Relaxed structures from a DFT study of Cd on Ga's site next to Mn on Ga's site in GaN (P63mc)

They can include metastable forms and reference structures, such as a clean host or a free molecule. Learned potentials proposed many of the starting structures, and made any amorphous part.

A periodic cell (CdGa148MnN150, charge +1, net moment 2 μB), relaxed in r2SCAN:
300
Lattice="15.919 0 0 -7.9595 13.7863 0 0 0 15.5531" pbc="T T T"
Cd -0.001 1.823 0.024
Ga 3.221 1.814 0.008
Ga 6.382 1.838 0.006
Ga 9.534 1.838 0.006
Ga 12.696 1.814 0.008
Ga 4.787 4.598 0.005
Ga 7.958 4.599 0.002
Ga 11.129 4.598 0.005
Ga -3.202 7.367 0.008
Ga -0.001 7.367 0.01
Ga 3.199 7.367 0.008
Ga 6.371 7.354 0.004
Ga 9.545 7.354 0.004
Ga -4.774 10.098 0.004
Ga -1.594 10.113 0.002
Ga 1.591 10.113 0.002
Ga 4.771 10.098 0.004
Ga 7.958 10.111 0.002
Ga -6.345 12.845 0
Ga 6.342 12.845 0
Ga -0.001 12.867 0.001
N -1.58 4.592 1.927
N 1.578 4.592 1.927
N 3.187 1.835 1.958
N 6.369 1.84 1.957
N 9.547 1.84 1.957
N 12.729 1.835 1.958
N 4.77 4.594 1.953
N 7.958 4.596 1.953
N 11.146 4.594 1.953
N -3.186 7.351 1.955
N -0.001 7.353 1.954
N 3.183 7.351 1.955
N 6.366 7.351 1.954
N 9.55 7.351 1.954
N -4.776 10.105 1.955
N -1.594 10.108 1.954
N 1.591 10.108 1.954
N 4.773 10.105 1.955
N 7.958 10.111 1.955
N -6.366 12.867 1.956
N -3.185 12.867 1.953
N -0.001 12.867 1.953
N 3.182 12.867 1.953
N 6.363 12.867 1.956
N -0.001 1.846 2.177
Ga 1.601 0.911 2.63
Ga 4.779 0.917 2.597
Ga 7.958 0.918 2.596
Ga 11.137 0.917 2.597
Ga 14.315 0.911 2.63
Ga -0.001 3.683 2.64
Ga 3.18 3.668 2.59
Ga 6.367 3.675 2.595
Ga 9.549 3.675 2.595
Ga 12.736 3.668 2.59
Ga -1.593 6.436 2.591
Ga 1.591 6.436 2.591
Ga 4.776 6.433 2.596
Ga 7.958 6.433 2.595
Ga 11.14 6.433 2.596
Ga -3.185 9.192 2.597
Ga -0.001 9.196 2.596
Ga 3.182 9.192 2.597
Ga 6.367 9.191 2.594
Ga 9.549 9.191 2.594
Ga -4.777 11.946 2.594
Ga -1.593 11.949 2.592
Ga 1.59 11.949 2.592
Ga 4.774 11.946 2.594
Ga 7.958 11.952 2.594
N 7.958 0.918 4.548
N 3.179 3.677 4.545
N 6.366 3.677 4.547
N 9.55 3.677 4.547
N 12.738 3.677 4.545
N -1.595 6.434 4.542
N 1.592 6.434 4.542
N 4.774 6.433 4.547
N 7.958 6.433 4.546
N 11.142 6.433 4.547
N -3.184 9.19 4.548
N -0.001 9.19 4.547
N 3.181 9.19 4.548
N 6.366 9.19 4.546
N 9.55 9.19 4.546
N -4.775 11.944 4.548
N -1.593 11.947 4.545
N 1.59 11.947 4.545
N 4.772 11.944 4.548
N 1.608 0.909 4.584
N 4.778 0.92 4.55
N 11.139 0.92 4.55
N 14.308 0.909 4.584
N -0.001 3.7 4.587
N 7.958 11.949 4.551
Ga -0.001 1.834 5.169
Ga 3.189 1.838 5.195
Ga 6.369 1.838 5.185
Ga 9.548 1.838 5.185
Ga 12.727 1.838 5.195
Ga -1.6 4.603 5.196
Ga 1.597 4.603 5.196
Ga 4.775 4.596 5.182
Ga 7.958 4.597 5.185
Ga 11.141 4.596 5.182
Ga -3.187 7.355 5.183
Ga -0.001 7.354 5.181
Ga 3.184 7.355 5.183
Ga 6.367 7.353 5.184
Ga 9.549 7.353 5.184
Ga -4.777 10.108 5.184
Ga -1.594 10.111 5.184
Ga 1.591 10.111 5.184
Ga 4.774 10.108 5.184
Ga 7.958 10.109 5.182
Ga -6.365 12.859 5.196
Ga -3.184 12.866 5.184
Ga -0.001 12.866 5.184
Ga 3.182 12.866 5.184
Ga 6.363 12.859 5.196
N -0.001 1.837 7.137
N 6.368 1.84 7.138
N 9.549 1.84 7.138
N -1.599 4.601 7.15
N 1.596 4.601 7.15
N 4.775 4.596 7.138
N 7.958 4.596 7.139
N 11.141 4.596 7.138
N -3.185 7.353 7.139
N -0.001 7.353 7.14
N 3.182 7.353 7.139
N 6.366 7.353 7.138
N 9.55 7.353 7.138
N -4.777 10.109 7.138
N -1.593 10.111 7.138
N 1.591 10.111 7.138
N 4.774 10.109 7.138
N 7.958 10.107 7.136
N -3.184 12.867 7.137
N -0.001 12.867 7.137
N 3.181 12.867 7.137
N 3.186 1.842 7.152
N 12.731 1.842 7.152
N -6.368 12.864 7.15
N 6.365 12.864 7.151
Ga -0.001 3.674 7.746
Ga 1.59 0.918 7.77
Ga 4.78 0.916 7.773
Ga 7.958 0.919 7.774
Ga 11.136 0.916 7.773
Ga 14.327 0.918 7.77
Ga 3.189 3.679 7.774
Ga 6.368 3.677 7.774
Ga 9.548 3.677 7.774
Ga 12.727 3.679 7.774
Ga -1.595 6.441 7.773
Ga 1.592 6.441 7.773
Ga 4.777 6.435 7.773
Ga 7.958 6.435 7.775
Ga 11.14 6.435 7.773
Ga -3.186 9.193 7.774
Ga -0.001 9.196 7.773
Ga 3.183 9.193 7.774
Ga 6.367 9.191 7.774
Ga 9.549 9.191 7.774
Ga -4.773 11.946 7.776
Ga -1.592 11.949 7.775
Ga 1.59 11.949 7.775
Ga 4.77 11.946 7.776
Ga 7.958 11.942 7.775
N 1.586 0.925 9.741
N 4.778 0.918 9.726
N 7.958 0.92 9.728
N 11.138 0.918 9.726
N 14.331 0.925 9.742
N -0.001 3.678 9.712
N 3.179 3.683 9.738
N 6.364 3.678 9.73
N 9.552 3.678 9.73
N 12.737 3.683 9.738
N -1.591 6.435 9.739
N 1.588 6.435 9.739
N 4.774 6.435 9.729
N 7.958 6.434 9.729
N 11.142 6.435 9.729
N -3.184 9.19 9.73
N -0.001 9.193 9.729
N 3.181 9.19 9.73
N 6.366 9.191 9.729
N 9.55 9.191 9.729
N -4.774 11.948 9.728
N -1.593 11.949 9.729
N 1.59 11.949 9.729
N 4.771 11.948 9.728
N 7.958 11.943 9.724
Ga -0.001 1.848 10.34
Ga -1.587 4.596 10.318
Ga 1.584 4.596 10.318
Ga 3.194 1.837 10.354
Ga 6.369 1.839 10.365
Ga 9.547 1.839 10.365
Ga 12.723 1.837 10.354
Ga 4.779 4.601 10.365
Ga 7.958 4.598 10.365
Ga 11.138 4.601 10.365
Ga -3.191 7.356 10.363
Ga -0.001 7.365 10.365
Ga 3.188 7.356 10.363
Ga 6.368 7.355 10.366
Ga 9.548 7.355 10.366
Ga -4.779 10.11 10.365
Ga -1.594 10.114 10.366
Ga 1.592 10.114 10.366
Ga 4.776 10.11 10.365
Ga 7.958 10.108 10.368
Ga -6.371 12.858 10.355
Ga -3.184 12.866 10.368
Ga -0.001 12.868 10.367
Ga 3.181 12.866 10.368
Ga 6.368 12.858 10.355
N 3.199 1.845 12.298
N 6.369 1.843 12.317
N 9.547 1.843 12.317
N 12.717 1.845 12.298
N -1.511 4.563 12.334
N 1.508 4.563 12.334
N 4.756 4.598 12.322
N 7.958 4.598 12.32
N 11.161 4.598 12.322
N -3.178 7.34 12.319
N 3.176 7.34 12.319
N -0.001 7.36 12.321
N 6.364 7.351 12.321
N 9.553 7.351 12.321
N -4.778 10.106 12.318
N -1.595 10.11 12.32
N 1.592 10.11 12.32
N 4.775 10.106 12.318
N 7.958 10.11 12.322
N -6.377 12.867 12.301
N -3.188 12.868 12.321
N -0.001 12.868 12.321
N 3.185 12.868 12.321
N 6.374 12.867 12.301
N -0.001 1.947 12.373
Mn -0.001 3.704 12.924
Ga 1.653 0.896 12.966
Ga 4.79 0.915 12.966
Ga 7.958 0.92 12.962
Ga 11.126 0.915 12.966
Ga 14.263 0.896 12.966
Ga 3.202 3.647 12.972
Ga 12.714 3.647 12.972
Ga 6.368 3.674 12.961
Ga 9.548 3.674 12.961
Ga 4.778 6.436 12.966
Ga 7.958 6.436 12.962
Ga 11.139 6.436 12.967
Ga -1.583 6.472 12.976
Ga 1.581 6.472 12.976
Ga -3.185 9.195 12.961
Ga -0.001 9.21 12.964
Ga 3.183 9.195 12.961
Ga 6.368 9.191 12.963
Ga 9.548 9.191 12.963
Ga -4.776 11.944 12.964
Ga 4.773 11.944 12.964
Ga 7.958 11.948 12.965
Ga -1.593 11.951 12.962
Ga 1.59 11.951 12.962
N -0.001 3.9 14.658
N 1.771 0.822 14.846
N 14.145 0.822 14.846
N 4.816 0.917 14.912
N 7.958 0.918 14.911
N 11.1 0.917 14.912
N 3.186 3.672 14.91
N 6.368 3.678 14.912
N 9.548 3.678 14.912
N 12.73 3.672 14.91
N 4.776 6.433 14.915
N 7.958 6.433 14.913
N 11.14 6.433 14.915
N -1.604 6.46 14.912
N 1.601 6.46 14.912
N -3.181 9.187 14.91
N -0.001 9.193 14.913
N 3.178 9.187 14.91
N 6.367 9.187 14.914
N 9.55 9.187 14.914
N -4.757 11.916 14.911
N -1.589 11.944 14.913
N 1.586 11.944 14.913
N 4.754 11.916 14.911
N 7.958 11.949 14.915
Ga -1.645 4.638 15.542
Ga 1.643 4.638 15.542
Ga -3.181 12.863 15.551
Ga 3.178 12.863 15.551

A periodic cell (CdGa148MnN150, net moment 3 μB), relaxed in r2SCAN:
300
Lattice="15.919 0 0 -7.9595 13.7863 0 0 0 15.5531" pbc="T T T"
Ga 0.001 1.839 0
Ga 3.183 1.839 0
Ga 6.367 1.837 -0.001
Ga 12.736 1.837 0
Ga 1.592 4.595 0
Ga 7.955 4.588 0.012
Ga 11.145 4.59 0.009
Ga -3.18 7.352 0.01
Ga 0 7.353 -0.001
Ga 3.182 7.353 -0.001
Ga 6.359 7.353 0.012
Ga -4.774 10.115 0.01
Ga 1.589 10.11 0
Ga 7.955 10.115 0.009
Ga -6.368 12.868 -0.002
Ga -3.184 12.867 -0.001
Ga -0.002 12.866 0
Ga 3.182 12.867 0
Ga 6.366 12.869 0
N 0.001 1.839 1.953
N 3.184 1.84 1.954
N 6.367 1.839 1.954
N 9.551 1.835 1.951
N 12.735 1.836 1.952
N -1.59 4.595 1.952
N 1.593 4.596 1.954
N 4.777 4.597 1.955
N 7.958 4.59 1.965
N 11.142 4.59 1.963
N -3.183 7.352 1.963
N 0 7.353 1.953
N 3.184 7.353 1.954
N 6.361 7.355 1.965
N 9.547 7.351 1.955
N -4.776 10.112 1.963
N -1.592 10.111 1.951
N 1.59 10.11 1.953
N 4.773 10.111 1.951
N 7.954 10.112 1.963
N -6.368 12.87 1.952
N -3.184 12.868 1.953
N -0.001 12.866 1.953
N 3.182 12.866 1.953
N 6.365 12.869 1.952
Ga 1.592 0.92 2.592
Ga 4.775 0.918 2.591
Ga 7.959 0.917 2.59
Ga 11.144 0.918 2.589
Ga 14.328 0.92 2.59
Ga 0.001 3.676 2.592
Ga 3.184 3.677 2.592
Ga 6.365 3.674 2.596
Ga 9.552 3.669 2.592
Ga 12.739 3.673 2.59
Ga -1.59 6.432 2.591
Ga 1.591 6.434 2.591
Ga 4.772 6.434 2.596
Ga 7.957 6.433 2.586
Ga 11.14 6.433 2.588
Ga -3.182 9.192 2.591
Ga -0.002 9.191 2.591
Ga 3.181 9.192 2.59
Ga 6.361 9.195 2.592
Ga 9.549 9.189 2.588
Ga -1.593 11.947 2.591
Ga 1.59 11.948 2.592
Ga 4.774 11.95 2.589
Ga -4.777 11.951 2.591
Ga 7.958 11.954 2.59
N 1.594 0.922 4.545
N 4.776 0.919 4.545
N 7.959 0.916 4.544
N 11.145 0.918 4.542
N 14.329 0.921 4.543
N 0.003 3.677 4.545
N 3.187 3.679 4.546
N 9.551 3.668 4.545
N 12.742 3.673 4.54
N -1.591 6.431 4.543
N 1.592 6.434 4.545
N -3.183 9.192 4.539
N -0.002 9.191 4.544
N 3.181 9.193 4.544
N 6.36 9.195 4.545
N -1.594 11.947 4.544
N 1.59 11.948 4.545
N -4.778 11.951 4.543
N 4.775 11.95 4.542
N 7.959 11.956 4.54
N 6.368 3.675 4.554
N 4.774 6.435 4.554
N 7.95 6.429 4.552
N 11.136 6.432 4.552
N 9.546 9.186 4.552
Ga 0.001 1.839 5.184
Ga 3.185 1.839 5.184
Ga 6.368 1.832 5.184
Ga 9.553 1.829 5.185
Ga 12.737 1.836 5.183
Ga -1.59 4.595 5.185
Ga 1.593 4.597 5.184
Ga 4.775 4.596 5.188
Ga 7.965 4.584 5.174
Ga 11.149 4.584 5.173
Ga 9.542 7.348 5.172
Ga -3.181 7.355 5.173
Ga -0.002 7.353 5.183
Ga 3.179 7.357 5.184
Ga 6.36 7.364 5.174
Ga -4.773 10.112 5.173
Ga -1.594 10.109 5.185
Ga 1.588 10.11 5.184
Ga 4.768 10.116 5.185
Ga 7.952 10.121 5.173
Ga -6.368 12.87 5.185
Ga -3.185 12.866 5.183
Ga -0.002 12.864 5.184
Ga 3.182 12.867 5.182
Ga 6.366 12.871 5.183
N 0.003 1.84 7.137
N 3.188 1.842 7.137
N 6.371 1.836 7.136
N 9.556 1.82 7.137
N 12.738 1.831 7.133
N -1.589 4.595 7.137
N 1.597 4.598 7.137
N 4.786 4.602 7.141
N 7.995 4.576 7.148
N 11.152 4.568 7.114
N -3.186 7.356 7.116
N -0.001 7.354 7.134
N 3.183 7.358 7.136
N 6.367 7.393 7.149
N -4.774 10.107 7.116
N -1.597 10.107 7.138
N 1.586 10.109 7.137
N 4.762 10.124 7.137
N 7.94 10.132 7.114
N -6.366 12.87 7.137
N -3.184 12.866 7.134
N -0.004 12.863 7.137
N 3.179 12.865 7.135
N 6.363 12.873 7.133
N 9.5 7.323 7.171
Mn 7.93 6.417 7.733
Ga 1.594 0.922 7.778
Ga 4.775 0.916 7.778
Ga 7.962 0.912 7.779
Ga 11.15 0.911 7.778
Ga 14.33 0.921 7.777
Ga 0.003 3.678 7.778
Ga 3.186 3.678 7.778
Ga 6.365 3.666 7.785
Ga 9.582 3.65 7.78
Ga 12.746 3.666 7.78
Ga -1.593 6.434 7.78
Ga 1.588 6.435 7.778
Ga 4.765 6.437 7.785
Ga 11.174 6.394 7.77
Ga -3.192 9.187 7.777
Ga -0.005 9.191 7.778
Ga 3.178 9.197 7.779
Ga 6.36 9.231 7.78
Ga 9.532 9.238 7.77
Ga -4.777 11.947 7.78
Ga -1.595 11.944 7.778
Ga 1.589 11.947 7.776
Ga 4.772 11.958 7.778
Ga 7.955 11.963 7.78
N 7.732 6.303 9.514
N 1.594 0.926 9.729
N 4.774 0.919 9.728
N 7.96 0.913 9.731
N 11.145 0.913 9.731
N 14.33 0.921 9.729
N 6.346 3.642 9.729
N 12.761 3.639 9.729
N 0.007 3.675 9.729
N 3.183 3.676 9.729
N 9.562 3.664 9.729
N 11.314 6.322 9.656
N -1.558 6.431 9.728
N 1.591 6.433 9.728
N 4.735 6.433 9.729
N -3.189 9.188 9.729
N -0.001 9.193 9.731
N 3.179 9.195 9.731
N 6.362 9.207 9.729
N 9.539 9.395 9.656
N -1.591 11.947 9.731
N 1.59 11.948 9.729
N -4.761 11.98 9.728
N 4.771 11.954 9.731
N 7.94 11.989 9.729
Ga 7.948 4.538 10.342
Ga 6.312 7.372 10.342
Ga 0.001 1.839 10.368
Ga 3.184 1.838 10.369
Ga 6.363 1.817 10.374
Ga 9.555 1.826 10.373
Ga 12.743 1.825 10.374
Ga -1.588 4.593 10.365
Ga 1.592 4.596 10.369
Ga 4.77 4.593 10.369
Ga 11.177 4.572 10.369
Ga -3.163 7.338 10.363
Cd 9.536 7.344 10.367
Ga 0.007 7.354 10.371
Ga 3.162 7.36 10.374
Ga -4.778 10.136 10.363
Ga -1.599 10.106 10.369
Ga 1.586 10.113 10.37
Ga 4.767 10.12 10.373
Ga 7.956 10.152 10.369
Ga -6.368 12.872 10.365
Ga -3.179 12.873 10.371
Ga -0.001 12.861 10.37
Ga 3.179 12.865 10.372
Ga 6.359 12.881 10.374
N 0 1.839 12.322
N 3.185 1.839 12.323
N 6.368 1.835 12.325
N 9.55 1.838 12.324
N 12.735 1.834 12.327
N -1.591 4.595 12.322
N 1.593 4.597 12.323
N 4.775 4.596 12.32
N 7.956 4.603 12.295
N 11.148 4.592 12.325
N -3.184 7.349 12.323
N 6.372 7.346 12.296
N 0.002 7.353 12.325
N 3.181 7.355 12.325
N -4.78 10.112 12.323
N -1.596 10.108 12.323
N 1.59 10.11 12.323
N 4.774 10.109 12.324
N 7.958 10.116 12.325
N -6.368 12.869 12.322
N -3.183 12.869 12.325
N -0.001 12.866 12.323
N 3.181 12.866 12.324
N 6.363 12.87 12.327
N 9.542 7.348 12.534
Ga 1.592 0.919 12.96
Ga 4.774 0.918 12.964
Ga 7.959 0.917 12.963
Ga 11.143 0.919 12.963
Ga 14.328 0.92 12.964
Ga 0 3.677 12.96
Ga 3.183 3.676 12.961
Ga 6.368 3.676 12.955
Ga 9.553 3.683 12.954
Ga 12.737 3.674 12.963
Ga -1.594 6.434 12.961
Ga 1.59 6.433 12.964
Ga 4.775 6.435 12.955
Ga 7.951 6.429 12.998
Ga 11.148 6.428 12.991
Ga -3.192 9.187 12.959
Ga -0.004 9.191 12.961
Ga 3.181 9.193 12.963
Ga 6.373 9.19 12.954
Ga 9.549 9.198 12.991
Ga -4.777 11.947 12.961
Ga -1.594 11.946 12.961
Ga 1.59 11.947 12.963
Ga 4.775 11.949 12.963
Ga 7.958 11.951 12.963
N 1.592 0.921 14.914
N 4.775 0.92 14.917
N 7.958 0.918 14.916
N 11.142 0.918 14.916
N 14.328 0.92 14.916
N 0.001 3.677 14.914
N 3.185 3.677 14.915
N 6.367 3.674 14.91
N 9.548 3.678 14.912
N 12.736 3.673 14.917
N -1.59 6.433 14.916
N 1.592 6.433 14.917
N 4.773 6.435 14.91
N 11.157 6.423 14.949
N -3.187 9.19 14.918
N -0.001 9.191 14.915
N 3.182 9.191 14.916
N 6.367 9.187 14.912
N 9.549 9.209 14.949
N -1.593 11.948 14.915
N 1.59 11.948 14.915
N 4.774 11.948 14.916
N -4.775 11.951 14.916
N 7.957 11.951 14.917
N 7.937 6.421 14.95
Ga 9.55 1.838 15.55
Ga 9.55 7.352 15.539
Ga 4.775 10.11 15.55
Ga -1.591 4.595 15.551
Ga 4.777 4.596 15.551
Ga -1.594 10.109 15.55

A periodic cell (CdGa148MnN150, charge -1, net moment 4 μB), relaxed in r2SCAN:
300
Lattice="15.919 0 0 -7.9595 13.7863 0 0 0 15.5531" pbc="T T T"
Ga -0.001 1.838 -0.001
Ga 3.181 1.838 0.002
Ga 6.365 1.836 0.004
Ga 9.55 1.838 -0.001
Ga 12.734 1.837 -0.001
Ga 1.59 4.594 0.002
Ga 4.774 4.595 0.005
Ga 7.954 4.589 0.011
Ga 11.144 4.589 0.004
Ga -3.182 7.352 0.001
Ga 3.18 7.352 0.004
Ga 6.359 7.352 0.011
Ga -4.776 10.113 0.001
Ga 1.589 10.109 0.001
Ga 4.774 10.109 -0.001
Ga 7.954 10.114 0.004
Ga -0.002 12.866 0.001
Ga 3.182 12.866 0.001
Ga 6.366 12.868 -0.001
N -1.589 4.594 1.949
N 9.55 7.353 1.946
N -1.589 10.112 1.948
N -6.368 12.871 1.949
N 0.001 1.839 1.953
N 3.184 1.84 1.955
N 6.368 1.839 1.957
N 9.551 1.835 1.952
N 12.736 1.836 1.951
N 1.594 4.596 1.955
N 4.777 4.597 1.959
N 7.959 4.591 1.962
N 11.145 4.588 1.954
N -3.177 7.355 1.952
N 0.003 7.354 1.951
N 3.185 7.353 1.957
N 6.363 7.355 1.962
N -4.771 10.116 1.952
N 1.592 10.111 1.954
N 4.773 10.112 1.952
N 7.953 10.116 1.954
N -3.182 12.87 1.951
N 0 12.867 1.954
N 3.183 12.867 1.954
N 6.366 12.869 1.951
Ga 1.593 0.92 2.593
Ga 4.777 0.92 2.594
Ga 7.96 0.919 2.595
Ga 11.143 0.919 2.592
Ga 14.327 0.92 2.591
Ga 0.001 3.677 2.593
Ga 3.186 3.678 2.597
Ga 6.37 3.678 2.603
Ga 9.552 3.673 2.594
Ga 12.738 3.675 2.59
Ga -1.589 6.433 2.589
Ga 1.593 6.434 2.594
Ga 4.777 6.435 2.603
Ga 7.961 6.435 2.593
Ga 11.145 6.433 2.577
Ga -3.181 9.193 2.586
Ga 0 9.191 2.591
Ga 3.184 9.192 2.595
Ga 6.365 9.193 2.594
Ga 9.551 9.193 2.577
Ga -1.592 11.948 2.591
Ga 1.591 11.948 2.594
Ga 4.776 11.949 2.592
Ga -4.775 11.952 2.589
Ga 7.959 11.952 2.59
N 1.595 0.924 4.545
N 4.779 0.923 4.545
N 7.961 0.919 4.547
N 11.145 0.919 4.544
N 14.33 0.921 4.543
N 0.005 3.678 4.545
N 3.19 3.68 4.55
N 9.554 3.671 4.54
N 12.745 3.672 4.538
N -1.582 6.431 4.537
N 1.597 6.435 4.545
N 7.964 6.437 4.547
N 11.156 6.428 4.525
N -3.178 9.195 4.532
N 0.002 9.192 4.543
N 3.185 9.193 4.547
N 6.364 9.197 4.54
N 9.553 9.205 4.525
N -1.591 11.95 4.543
N 1.592 11.949 4.546
N -4.773 11.959 4.537
N 4.776 11.951 4.544
N 7.96 11.959 4.538
N 6.373 3.68 4.554
N 4.781 6.437 4.554
Ga 0.002 1.84 5.185
Ga 3.187 1.841 5.187
Ga 6.371 1.841 5.19
Ga 9.554 1.838 5.19
Ga 12.738 1.838 5.184
Ga -1.589 4.596 5.184
Ga 1.596 4.598 5.187
Ga 4.783 4.6 5.196
Ga 7.972 4.598 5.2
Ga 11.148 4.59 5.17
Ga -3.176 7.355 5.168
Ga 0.003 7.353 5.184
Ga 3.188 7.355 5.19
Ga 6.376 7.363 5.2
Ga 9.569 7.363 5.163
Ga -4.77 10.116 5.168
Ga -1.592 10.111 5.184
Ga 1.592 10.11 5.186
Ga 4.777 10.113 5.19
Ga 7.957 10.117 5.17
Ga -6.366 12.87 5.184
Ga -3.182 12.87 5.184
Ga 0 12.868 5.186
Ga 3.185 12.868 5.185
Ga 6.368 12.87 5.184
N 0.002 1.84 7.137
N 3.186 1.842 7.139
N 6.368 1.833 7.139
N 9.56 1.821 7.14
N 12.739 1.833 7.134
N 7.987 4.549 7.145
N -1.587 4.595 7.136
N 1.596 4.597 7.139
N 4.785 4.601 7.147
N 11.153 4.573 7.111
N -3.158 7.36 7.108
N 0.005 7.354 7.134
N 3.179 7.356 7.139
N 6.34 7.4 7.145
N 9.596 7.379 7.087
N -4.756 10.129 7.108
N -1.589 10.112 7.135
N 1.59 10.111 7.138
N 4.764 10.126 7.14
N 7.944 10.13 7.111
N -6.366 12.872 7.136
N -3.18 12.872 7.134
N 0 12.866 7.138
N 3.182 12.867 7.137
N 6.365 12.873 7.134
Ga 11.17 6.42 7.741
Ga 9.553 9.222 7.741
Ga 1.594 0.921 7.778
Ga 4.777 0.919 7.778
Ga 7.961 0.918 7.779
Ga 11.148 0.915 7.778
Ga 14.329 0.921 7.777
Ga 0.003 3.678 7.778
Ga 3.191 3.681 7.78
Ga 6.38 3.676 7.788
Ga 9.568 3.664 7.781
Ga 12.739 3.673 7.777
Ga -1.588 6.436 7.777
Ga 1.592 6.436 7.778
Ga 4.781 6.445 7.788
Mn 7.977 6.444 7.795
Ga -3.188 9.189 7.767
Ga -0.002 9.191 7.776
Ga 3.183 9.193 7.779
Ga 6.365 9.212 7.781
Ga -1.593 11.948 7.776
Ga 1.591 11.948 7.776
Ga -4.772 11.951 7.777
Ga 4.774 11.955 7.778
Ga 7.958 11.953 7.777
N 7.677 6.271 9.639
N 11.312 6.325 9.639
N 9.541 9.392 9.639
N 1.589 0.922 9.73
N 4.766 0.91 9.73
N 7.957 0.91 9.733
N 11.142 0.912 9.733
N 14.327 0.919 9.729
N 6.328 3.621 9.736
N 12.754 3.64 9.727
N 0.001 3.673 9.73
N 3.174 3.671 9.732
N 9.548 3.665 9.737
N -1.561 6.431 9.727
N 1.579 6.431 9.73
N 4.707 6.428 9.736
N -3.188 9.189 9.722
N -0.002 9.192 9.73
N 3.175 9.194 9.733
N 6.356 9.195 9.737
N -1.592 11.946 9.73
N 1.589 11.947 9.73
N -4.763 11.977 9.727
N 4.769 11.951 9.733
N 7.937 11.984 9.727
Cd 9.499 7.323 10.33
Ga -0.002 1.837 10.367
Ga 3.18 1.835 10.368
Ga 6.354 1.81 10.374
Ga 9.551 1.832 10.371
Ga 12.738 1.826 10.371
Ga 7.917 4.536 10.372
Ga -1.595 4.594 10.361
Ga 1.587 4.595 10.368
Ga 4.766 4.591 10.367
Ga 11.163 4.579 10.357
Ga -3.174 7.336 10.352
Ga 6.295 7.346 10.372
Ga 0.001 7.353 10.37
Ga 3.153 7.356 10.374
Ga -4.785 10.127 10.352
Ga -1.602 10.105 10.364
Ga 1.585 10.112 10.369
Ga 4.77 10.113 10.371
Ga 7.954 10.136 10.357
Ga -6.371 12.866 10.361
Ga -3.183 12.868 10.37
Ga -0.002 12.861 10.369
Ga 3.179 12.865 10.371
Ga 6.358 12.877 10.371
N -0.003 1.837 12.322
N 3.181 1.836 12.324
N 6.362 1.828 12.329
N 9.548 1.833 12.326
N 12.733 1.832 12.326
N -1.594 4.593 12.319
N 1.589 4.595 12.324
N 4.77 4.593 12.326
N 7.949 4.584 12.328
N 11.143 4.59 12.321
N -3.189 7.347 12.316
N -0.003 7.353 12.325
N 3.172 7.354 12.329
N 6.352 7.35 12.328
N -4.783 10.109 12.316
N -1.598 10.107 12.32
N 1.587 10.11 12.324
N 4.769 10.11 12.326
N 7.954 10.113 12.321
N -6.371 12.867 12.319
N -3.186 12.865 12.325
N -0.003 12.863 12.324
N 3.179 12.865 12.325
N 6.361 12.869 12.326
N 9.535 7.344 12.517
Ga 1.589 0.916 12.958
Ga 4.771 0.914 12.965
Ga 7.957 0.916 12.964
Ga 11.14 0.917 12.962
Ga 14.325 0.918 12.963
Ga -0.004 3.676 12.958
Ga 3.18 3.675 12.962
Ga 6.36 3.669 12.965
Ga 9.55 3.678 12.958
Ga 12.731 3.675 12.957
Ga -1.6 6.433 12.955
Ga 1.585 6.432 12.965
Ga 4.765 6.432 12.965
Ga 7.943 6.424 12.99
Ga 11.138 6.429 12.979
Ga -3.196 9.184 12.95
Ga -0.006 9.19 12.959
Ga 3.179 9.191 12.964
Ga 6.368 9.189 12.958
Ga 9.544 9.19 12.979
Ga -4.78 11.942 12.955
Ga -1.596 11.944 12.959
Ga 1.588 11.946 12.963
Ga 4.772 11.947 12.962
Ga 7.956 11.946 12.957
N 1.591 0.92 14.913
N 4.773 0.918 14.918
N 7.957 0.917 14.918
N 11.142 0.917 14.916
N 14.327 0.919 14.916
N 0 3.675 14.913
N 3.182 3.676 14.917
N 6.361 3.671 14.92
N 9.548 3.675 14.916
N 12.736 3.672 14.913
N -1.59 6.432 14.911
N 1.589 6.432 14.918
N 4.767 6.432 14.92
N 7.936 6.42 14.947
N 11.156 6.423 14.94
N -3.186 9.19 14.91
N -0.001 9.191 14.914
N 3.18 9.19 14.918
N 6.364 9.19 14.916
N 9.548 9.208 14.94
N -1.593 11.948 14.914
N 1.59 11.947 14.916
N 4.773 11.948 14.916
N -4.776 11.951 14.911
N 7.956 11.952 14.913
Ga -1.593 4.595 15.549
Ga 9.547 7.35 15.533
Ga -1.596 10.108 15.548
Ga -6.369 12.867 15.549
Ga -0.002 7.352 15.551
Ga -3.186 12.866 15.551
